According to DFT (r2SCAN), Sr3CaSn4O12 [Pm] has an average volume per atom of 13.1 Å³/atom.

According to r2SCAN+U+rVV10 shifted to the HSE06 gap, Mg2VBr6 [P-31m] has a direct absorption onset at α = 1 μm⁻¹ of 5.39 eV, a computed excess of the optical onset over the energy gap of 0.99 eV, a direct absorption onset at α = 10 μm⁻¹ of 6.12 eV, a direct optical absorption coefficient α at λ = 589 nm of 0.00 per μm and a theoretical maximum power conversion efficiency of a 0.5 μm thick solar cell from direct absorption of 0.0 %.

At the hybrid DFT (HSE06) level, NiRhRuO6 [P-31c] shows a computed E_gap of 0.75 eV.

According to r2SCAN+rVV10, Ag2CuGeTe4 [I-4] has a Drude plasma frequency of 2.75 eV, a √⟨v_F²⟩ of 3.75 ×10⁵ m/s, a figure of merit ρ0λ of 27.0 ×10⁻¹⁶ Ω m², a min. plasma freq. of 2.75 eV, a highest plasma frequency ωp in any direction of 2.76 eV and a best-axis ρλ of 26.7 ×10⁻¹⁶ Ω m².

At the DFT (r2SCAN) level, Sc6Sn2B [Fm-3m] shows a Vzz at the Sc nucleus of -7.13 ×10²¹ V/m², an EFG asymmetry parameter η at the Sc site of 0.00, an abs(CQ) for Sc of 37.9 MHz, a highest Sc NQR frequency of 8.13 MHz, a Vzz at the Sn nucleus of 0.00 ×10²¹ V/m² and a Vzz at the B nucleus of 0.00 ×10²¹ V/m².

At the r2SCAN+rVV10 shifted to the HSE06 gap level, C5H13ClN2O2S [P21/m] shows a direct absorption onset at α = 1 μm⁻¹ of 7.00 eV, a computed excess of the optical onset over the energy gap of 0.12 eV, a direct absorption onset at α = 10 μm⁻¹ of 7.70 eV, a direct optical absorption coefficient α at λ = 589 nm of 0.00 per μm and a theoretical maximum power conversion efficiency of a 0.5 μm thick solar cell from direct absorption of 0.0 %.

At the DFT (r2SCAN) level, Zr2PdIn [P4/mmm] shows a lightness (L*) of 75, an a* value of 1, a CIELAB b* of 4 and a C*ab of 4.

At the r2SCAN+rVV10 level, RbScIn2Cl6 [R-3] shows a formation energy relative to the convex hull of 32 meV per atom, a cohesive energy of the solid of 3.69 eV/atom and a ρ of 3.11 g/cc.